First-principles data

r2SCAN + T-matrix and Boltzmann transport run on β-silicon nitride (P6_3/m, #176), boron atom occupying a nitrogen lattice site, 2c position of the N sublattice (on the triad axis), uncharged, B displaced from the site on relaxation, 1E20 defects/cm3 (remark: this method missed its lab check; this method makes the pure crystal's conductivity far too high) finished: defect contribution to the mean phonon scattering rate at 2 THz = 0.35 ns⁻¹, defect contribution to the mean phonon scattering rate at 3 THz = 4.8 ns⁻¹, defect contribution to the mean phonon scattering rate at 4 THz = 4.8 ns⁻¹, defect contribution to the mean phonon scattering rate at 6 THz = 99 ns⁻¹, defect contribution to the mean phonon scattering rate at 8 THz = 100 ns⁻¹, defect contribution to the mean phonon scattering rate at 12 THz = 95 ns⁻¹
LAK on r2SCAN geometries run on a-GaZnO (Ga:Zn = 1:1), Zn atom (bonded to 4 O; 2.49 Å from the defect) at an O vacancy holding one H (charge +1; as H on metal; the missing O was bonded to 2 Ga and 1 Zn; nearest metals Zn at 1.9 Å, Ga at 2.1 Å, Ga at 2.2 Å, Ga at 3.2 Å and Zn at 3.2 Å) (remark: such values missed their lab check; a learned potential made the glass) finished: ⁶⁷Zn quadrupole coupling constant (C_Q) = 22.6 MHz
transition-state theory with Eckart tunneling on r2SCAN-D4//ωB97X-D3(BJ) run on Al(CH3)3 + N2H4 → Al(NH2NH)(CH3)2 + CH4 (gas-phase protonolysis) (remark: the same calculation in ωB97M-V missed its lab check on rates) finished: log10 of the high-pressure-limit rate constant (cm³ molecule⁻¹ s⁻¹) at 100 °C = -14.0, log10 of the high-pressure-limit rate constant (cm³ molecule⁻¹ s⁻¹) at 200 °C = -13.9, log10 of the high-pressure-limit rate constant (cm³ molecule⁻¹ s⁻¹) at 300 °C = -13.8, log10 of the high-pressure-limit rate constant (cm³ molecule⁻¹ s⁻¹) at 400 °C = -13.7
HSE06 hybrid DFT run on polar orthorhombic (Pca21) ZrO2 with Ni on 3.12% of the cation sites and compensating vacancies on 1.56% of the O sites, mechanically free, single Zr31NiO63 SQS, monodomain, long axis as 1, polarization as 3, sign of P taken from the fluorite reference (remark: not checked against measurements) finished: elastic constant C44 = 83 GPa, elastic constant C55 = 74 GPa, elastic constant C66 = 110 GPa
RPBE//r2SCAN+rVV10 run on Cl/Si(110), reaction GeH2(g) + Cl* → GeH2Cl* (insertion in a surface bond) at a surface Si atom, lateral cell area of 1.25 nm² (remark: not checked against measurements; includes the strain of a crowded layer) finished: pre-reaction adsorption energy, negative when bound = 0.05 eV, reaction energy relative to the separated reactants = 0.87 eV
r2SCAN+rVV10 run on trisilylamine adsorbed on bare Co(0001), coverage 1.19 per nm², intact (remark: at best metastable, as a reacted form is lower in r2SCAN+rVV10) finished: sum of the net atomic Bader charges over the adsorbate = -0.36 e, Δφ upon adsorption = -0.65 eV, modulus of the adsorbate's Hirshfeld-projected spin magnetic moment = 0.23 μ_B
r2SCAN+rVV10//rev-vdW-DF2 run on reaction Mo(CH2CHCH2)Cp(CO)2* → MoCp(CO)2* + CH2CHCH2* on Mo(110) precovered with 4.6 H per nm², lateral cell area: 1.75 nm² (remark: the same calculation in rev-vdW-DF2 missed its lab check on clean surfaces' barriers; only an estimate, as no saddle converged; the clean surface's value is doubtful) finished: ΔE_a,app (covered − clean), with gas-phase reference states = 0.01 eV
rev-vdW-DF2 run on (310)-oriented CuAl surface (C2/m, #12), outer planes as cut: Al/Al/Al/Cu at depths of 0.0/0.1/0.2/0.5 Å, axes: 12.1 × 4.1 × 6.9 Å (remark: not checked against measurements) finished: surface energy (at mid-range chemical potentials) = 1.50 J m⁻², surface energy (Al-poor limit) = 1.54 J m⁻², surface energy (Al-rich limit) = 1.45 J m⁻²
r2SCAN meta-GGA run on hafnium silicate (I4_1/amd, #141), silicon-on-hafnium antisite defect, charge 0, Cs symmetry, local vibrational mode: the 3rd highest of 4, mostly of atoms other than the defect's Si, in a phonon gap (remark: its lab check passed, but had no case like this; the structure may be metastable in r2SCAN) finished: ¹⁶O → ¹⁸O isotope shift of the harmonic frequency for an O atom 1.79 Å from the defect Si atom = -15.0 cm^-1
r2SCAN meta-GGA run on substitutional P on Si sites at the (112)[1-10] symmetric tilt grain boundary of C11b-WSi2, solute on the most highly compressed Si site, 0.82 nm² of boundary per solute atom (remark: not checked against measurements) finished: segregation energy relative to a substitutional site in bulk WSi2 (negative = favorable segregation) = -0.11 eV
DFT (PBEsol) run on polar orthorhombic (Pca21) Hf0.5Zr0.5O2 with Mg on 3.12% of the cation sites and compensating vacancies on 1.56% of the O sites, (111) film, +2% biaxial strain, one Zr16Hf15MgO63 SQS (remark: not checked against measurements) finished: a = 5.282 Å, unit-cell edge b = 5.079 Å, lattice parameter c = 5.095 Å
optB88-vdW//r2SCAN+rVV10 run on a-HfO2 with a surface OH coverage of 6.7 per nm², reaction [C4H9S]* + Ru(EtCp)2 → EtCp* + [C4H9S]Ru(EtCp) (Ru(EtCp)2 = bis(ethylcyclopentadienyl)ruthenium) at a full inhibitor layer of butanethiol (bound by BuSH + OH* → C4H9S* + H2O; 3.3 per nm²), less one molecule per cell,, slab cell with a surface area of 1.19 nm² (remark: not checked against measurements; one patch of a glass that a learned potential made; the separated products may be too high) finished: E(separated products) − E(separated reactants) = 2.75 eV
ωB97X-D3(BJ) run on gaseous RuI(CO)4⁺, singlet, cation of: tetracarbonyliodoruthenium finished: Hirshfeld atomic charge of Ru = 0.39 e, Hirshfeld atomic charge of I = 0.02 e, lowest sum of C and O Hirshfeld charges within one carbonyl ligand = 0.14 e, max. signed Hirshfeld charge on one CO ligand = 0.16 e
r2SCAN+rVV10 run on Hf0.5Zr0.5O2 in the monoclinic P21/c phase with cation-site fractions of 3.12% Al and 3.12% Y and a compensating O-site vacancy fraction of 1.56%, stress-free, Hf15Zr15AlYO63 SQS supercell, one configuration finished: CN_eff(Al) = 4.9, average bond length of Al = 1.908 Å, CN_eff(Hf) = 6.7, average bond length of Hf = 2.125 Å, CN_eff(Zr) = 6.6, average bond length of Zr = 2.137 Å
r2SCAN meta-GGA run on a-GaZnO (Ga:Zn = 2:1), Ga atom (with a share of the trapped electrons; neighbours O at 1.90, 1.95 and 1.95 Å; nearest metal Ga at 2.50 Å; 1.09 Å from the defect) at an O vacancy holding one H (charge -1; as H on metal; the missing O was bonded to 2 Ga and 2 Zn; nearest metals Ga at 1.1 Å, Ga at 1.7 Å, Zn at 2.5 Å, Ga at 3.2 Å and Zn at 3.4 Å) (remark: such values missed their lab check; a learned potential made the glass; metals trap two of the electrons, and in HSE06 such forms are almost never as stable as charge +1; includes a lasting rearrangement of the glass) finished: nuclear quadrupole coupling constant C_Q of ⁷¹Ga = -25.9 MHz, EFG asymmetry parameter η = 0.63
ωB97M-V//ωB97X-D3(BJ) run on gas-phase reaction VO(OH)3⁻ → VO(OH)2 + OH⁻ (remark: not checked against measurements; unsure, as CCSD(T) disagrees) finished: reaction energy for dissociation at 0 K = 3.83 eV
HSE06 hybrid DFT run on alpha-quartz silica (P3_221, #154), selenium atom occupying an oxygen lattice site, total magnetic moment 2 μB for q = +2 and 1 μB for q = +1, metastable configuration at q = +2 (remark: such values missed their lab check) finished: reorganisation energy λ for q = +1, starting at the q = +2 equilibrium geometry = 1.76 eV
RPBE ΔSCF on r2SCAN+rVV10 geometries run on Ru(0001) surface with a 1/4 ML p(2×2) oxygen adlayer in hcp hollow sites, N atom (bonded to N) of intact adsorbed N2, adsorbate coverage of 0.99 per nm² (remark: not checked against measurements) finished: N 1s core-level shift vs. N-bonded N in gaseous N2 (adsorbate-free surface work function added to the binding energy) = -5.98 eV
ωB97M-V/SMD//B3LYP-D4 run on reaction H3PO4 + Si(OH)3(OHfF3) → P(O)(OH)2(OHfF3) + Si(OH)4 in aqueous solution, undissociated solutes at 1 mol L⁻¹ in pure water, no explicit solvent molecules (remark: checked against only a few measurements) finished: change in Gibbs energy on reaction at 25 °C = -3.8 kJ mol⁻¹, change in electronic energy on reaction = -2.8 kJ mol⁻¹
TASK on r2SCAN geometries run on Si3Ge (P-4m2) with Sb on 6.25% of the Ge sites (7.5×10²⁰ cm⁻³), ordered alloy, periodic array of neutral dopants, at the undoped r2SCAN lattice, no spin-orbit coupling (remark: not checked against measurements) finished: scattering potential of the dopant for conduction electrons (product of cell volume and r.m.s. matrix element, wave vector change 0.57 Å⁻¹, 0.21 eV from the band edge) = 12 eV Å³
HSE06 on r2SCAN geometries run on underdense amorphous InGaZnO4 of density 5.53 g/cm³, In atom (bonded to 6 O at 2.14 to 2.32 Å), defect-free quenched configuration #7 (remark: such values missed their lab check, which had only other elements; a learned potential made the glass; the sign means little, as η is near 1) finished: C_Q (e²qQ/h) of ¹¹⁵In = 158 MHz
r2SCAN+rVV10 run on wurtzite GaN with In on 33.3% of the cation sites, (0001) film at 0% biaxial strain, one quasi-random Ga32In16N48 cell, single domain finished: clamped-ion term e33^(0) = -0.85 C/m², piezoelectric tensor component e33, internal-displacement contribution = 1.83 C/m², clamped-ion elastic modulus C33 = 404 GPa
ωB97M-V//PBE0-D3(BJ) run on gas-phase reaction Ca(acac)2 → Ca(acac) + acac, acac: acetylacetonato (remark: not checked against measurements) finished: bond-breaking enthalpy at 298 K = 520.2 kJ mol⁻¹, ΔG (298 K, 1 bar) = 460 kJ mol⁻¹, ΔG (500 K, 1 bar) = 416 kJ mol⁻¹, ΔG (700 K, 1 bar) = 373 kJ mol⁻¹
transition-state theory on r2SCAN+rVV10 run on pristine (100) surface of TiN, reaction Ru(dmbd)(CO)3 → Ru(dmbd)(CO)2* + CO* (Ru(dmbd)(CO)3 = tricarbonyl(2,3-dimethylbutadiene)ruthenium) at a full inhibitor layer of ethanol (bound by EtOH → C2H5O* + ½ H2; 6.7 per nm²), surface cell area 1.78 nm², p = 10 Pa (remark: not checked against measurements; an unconfirmed saddle; the product can fall back, so it assumes a further step that takes 1 s; with estimated vibrations) finished: log10(r_net / s⁻¹) per site at 150 °C, competing reactions neglected = -26.8, log10(r_net / s⁻¹) per site at 250 °C, competing reactions neglected = -24.8, log10(r_net / s⁻¹) per site at 350 °C, competing reactions neglected = -23.4
harmonic transition-state theory on RPBE//rev-vdW-DF2 run on SiFI3(ads) → SiI3(ads) + F(ads) on Si-terminated tetragonal MoSi2(112) (remark: an adsorbate has partly split; the path may rise further; a lower path, on which other bonds change too, may exist; the barrier may be far too high, as the path may not begin at the reactant's lowest pose; only an estimate, as no saddle converged) finished: log10 of the rate constant of the forward reaction in s⁻¹ at 200 °C = -8.0, log10 of the rate constant of the forward reaction in s⁻¹ at 300 °C = -4.6, log10 of the rate constant of the forward reaction in s⁻¹ at 400 °C = -2.3
ωB97M-V without VV10//ωB97X-D3(BJ) run on gaseous CuCp(NCMe), name: (acetonitrile)(cyclopentadienyl)copper (remark: not checked against measurements) finished: mean static electronic polarisability = 17.2 Å³
optB88-vdW//r2SCAN+rVV10 run on 2×1 reconstruction of the Si0.5Ge0.5 (100) surface terminated with one hydrogen per dimerized atom, reaction Ge-H* + HfCl4 → Ge-Cl* + HfHCl3, slab cell with a surface area of 1.22 nm² (remark: not checked against measurements; one random arrangement of the alloy) finished: reaction energy from the separated reactants to the adsorbed products = 0.38 eV, E(separated products) − E(separated reactants) = 1.20 eV, reaction energy for desorption of the gaseous product = 0.82 eV
r2SCAN meta-GGA run on amorphous In-Ga-Zn oxide (In:Ga:Zn = 2:1:1), O atom (bonded to 1 In and 2 Zn at 1.87 to 2.05 Å), defect-free, quenched sample 6 (remark: such values missed their lab check; a learned potential made the glass) finished: ¹⁷O quadrupolar coupling constant C_Q = 4.88 MHz, EFG asymmetry parameter η = 0.50
RPBE//rev-vdW-DF2 run on SiN* → N* + Si* step on silicon-terminated TaSi2(10-12) (remark: not checked against measurements; the surface itself rearranges) finished: ΔE_rxn (species adsorbed separately) = 0.17 eV
ωB97M-V/C-PCM//B3LYP-D4 run on the aqueous cleavage of the Hf-O bond of HfF3-OSi(OH)3 (a cluster model of a silicate of Hf) by water, 3 further explicit waters, in pure water, hydrolysis (remark: this method missed its lab check; rough, as its top isn't a saddle; the metal has fewer neighbors than in many solids, so may react far more easily than its film; the metal may hold too few waters; ωB97M-V's barriers on metals are below measured ones; forms with a further bridge, which can be much lower, were left out) finished: maximum Gibbs energy rise from the reactants or any minimum to a later transition state at 25 °C = 97.5 kJ mol⁻¹, log10 of the reaction rate per bond in 1/s from the Eyring equation for pure water at 25 °C = -4.3
HSE06 on r2SCAN geometries run on amorphous InGaZnO_x (In/Ga/Zn molar ratio 1/4/1), O vacancy holding one H (charge 0; as H on metal; the missing O was bonded to 1 In and 3 Ga; nearest metals Ga at 1.8 Å, Ga at 2.0 Å, Ga at 2.4 Å, In at 2.5 Å and Ga at 3.3 Å) (remark: not checked against measurements; a learned potential made the glass; this form is never the stable one in HSE06) finished: rms width of the whole ESR spectrum from In, Ga and H hyperfine coupling = 99.1 mT, second-moment width √M_2 of the full In, Ga and H ESR hyperfine envelope omitting the nucleus with the largest share of M_2 = 19.0 mT, spin participation ratio (as a fraction of a cell of about 170 atoms) = 0.030
CCSD(T)//ωB97X-D3(BJ) run on gaseous TiH, name: titanium monohydride (remark: not checked against measurements) finished: vertical IP = 6.57 eV, IP_ad = 6.56 eV, vertical electron affinity (VEA) = 0.80 eV, adiabatic electron affinity (AEA) = 0.83 eV, vertical electron detachment energy of the anion = 0.86 eV